With r²SCAN, we obtain for B1 VC a ΔEf of -0.59 eV/atom. As measured, VC (Fm-3m) has a formation enthalpy of -100.9 kJ/mol, or -0.5229 eV/atom (298 K).

Calculations on trigonal InAl2BP4 [P3m1, #156] (+0.75% uniaxial strain along [0001]) with PET-OMAD-S (machine-learned potential) yield a frequency of the lowest Γ-point optical mode (negative values denote imaginary frequencies) of 51.25 1/cm.

Calculations on V3Fe3Co2 [P-4m2] (-0.5% biaxial strain in the (001) plane) with LDA yield a V/N of 10.9 A^3/atom.

Calculations on tetragonal ordered AlP0.5As0.5 [P-4m2, #115] with PET-OMat-S (machine-learned potential) yield a V/N of 22.2 A^3/atom.

With PBE+D3(BJ), we obtain for hexagonal TaMoSe4 [P-6m2, #187] a mass density of 7.986 g cm⁻³, an average nearest-neighbor distance of 2.562 Å, an a-axis length of 3.354 Å, a unit-cell edge length c of 12.65 Å and an average distance from the Mo site to its 6 nearest neighbors of 2.542 Å.

With GGA-PBEsol, we obtain for tetragonal Cs2PbCdCl6 [P4/mmm, #123] (+0.5% biaxial strain in the (001) plane) a conduction-band effective mass of 0.37 mₑ.

Calculations on orthorhombic Ag2SiO3 [Cmcm, #63] with GGA-PBE yield a ΔEf of -1.37 eV/atom.

Calculations on orthorhombic InAl2BN4 [Amm2, #38] with PBEsol+D3(BJ) yield a calculated Eg (direct) of 0.161 eV.

With SevenNet-l3i5 (machine-learned potential), we obtain for monoclinic CoNi3GeSi3 [Pm, #6] a V/N of 12.4 A^3/atom.

Calculations on orthorhombic MgSiO3 [Ibam, #72] with GGA-PBE yield an a-axis length of 9.549 Å, a cell length b of 10.89 Å, a unit-cell edge length c of 5.513 Å, a mass density of 2.327 g cm⁻³, an average nearest-neighbor distance of 1.696 Å and a shortest interatomic distance involving Mg of 1.951 Å. In experiments on MgSiO3 (orthopyroxene, Pbca), the density is 3.198 g/cm³.

Calculations on Cs3NbAl2B3 [P-62m] with GGA-PBE yield a ΔEf of 0.77 eV/atom.

With GGA-PBEsol, we obtain for HfZrN [Cmmm] (at 16 GPa) an a-axis length of 7.306 Å, a cell length b of 7.419 Å, a unit-cell edge length c of 3.179 Å, a mass density of 10.94 g cm⁻³, an average nearest-neighbor distance of 2.170 Å and a minimum first-shell coordination distance d_min of Zr of 2.187 Å.